Calculated properties

Ta(110) (clean surface), surface Ta atom (bonded to H and 10 Ta; level with the adsorbate-free surface's top heavy atom; one of 2 alike) beside reacted HF (split into F (on Ta) and H (on Ta)), coverage 0.81 per nm²; r²SCAN ΔSCF on r²SCAN+rVV10 geometries (remark: its lab check passed, but had no case like this; other products may be lower); Ta 4f7/2 BE (vs. EF, one-point calibration to experiment) 21.92 eV; Ta 4f7/2 relative binding energy (substrate line set to zero) 0.35 eV; Ta 4f7/2 XPS shift due to initial-state effects, measured from the substrate's own peak 0.43 eV; screening component of the substrate-referenced tantalum 4f7/2 binding-energy shift -0.08 eV
a-Al2O3 with OH coverage of 7.2 nm⁻², Ta atom (in C16H41N4Ta; bonded to 4 N, and to O of the surface) of reacted Ta(NtBu)(NEt2)3 (turned into C16H41N4Ta (with H2 from the slab, on O)), coverage 0.45 per nm²; HSE06 ΔSCF on r²SCAN+rVV10 geometries (remark: its lab check passed, but had no case like this; one small patch, and a learned potential made the glass; the surface is metastable, as it has a lower form; its calibration, in a metal, may not carry over; other products may be lower; less sure for a transition metal in a compound); Ta 4f7/2 BE (vs. E_vac of the adsorbate-free surface, one-point calibration to experiment) 29.51 eV
clean cubic TaN(100) in a distorted geometry, surface Ta atom (bonded to 5 N, and to Ga of the adsorbate; 0.7 Å below the adsorbate-free surface's top heavy atom) beside reacted GaCl3 (split into Cl2Ga (on Ta) and Cl (on Ta)), coverage 0.65 per nm²; RPBE ΔSCF on r²SCAN+rVV10 geometries (remark: its lab check passed, but had no case like this; the thin slab distorts; the surface is metastable, as it has a lower form; the slab is probably too thin, so it may be 0.4 eV off; its calibration, in a metal, may not carry over; other products may be lower); Ta 4f7/2 BE (vs. EF, one-point calibration to experiment) 23.54 eV
bare Ge(100) slab with p(2×2) dimer buckling, Ta atom (in C8H24N4Ta; bonded to 4 N, and to Ge of the surface) of the adsorbed product of the step Ta(NMe2)5 → Ta(NMe2)4* + NMe2*, coverage 0.78 per nm²; r²SCAN ΔSCF on r²SCAN+rVV10 geometries (remark: its lab check passed, but had no case like this; its calibration, in a metal, may not carry over; the product may have lower forms; less sure, as electrons probably drifted into a level that the hole pulls down; less sure for a transition metal in a compound); Ta 4f7/2 BE (vs. E_vac of the adsorbate-free surface, one-point calibration to experiment) 29.65 eV
(0001)-oriented β-Si3N4 with surface concentrations of 6.0 × 10¹⁴ NH2/cm² and 6.0 × 10¹⁴ NH/cm², Ta atom (in C12H29N3Ta; bonded to 3 N, and to N of the surface) of the adsorbed product of the step N-H* + Ta(NtBu)(NEt2)3 → N-Ta(NtBu)(NEt2)2* + HNEt2, coverage 0.67 per nm²; PBEsol ΔSCF on r²SCAN+rVV10 geometries (remark: its lab check passed, but had no case like this; its calibration, in a metal, may not carry over; the product may have lower forms; less sure for a transition metal in a compound); Ta 4f7/2 BE (vs. E_vac of the adsorbate-free surface, one-point calibration to experiment) 27.85 eV